DFT results

Formula & Symmetry & Method & Mean distance from the Sc site to its 6 nearest neighbours [Å] \\
\hline
Ge2Sc2Se2Te3 & Cm & DFT-PBEsol & 2.834 \\
Ge2Sc2Te5 & Cm & DFT-PBE & 2.959 \\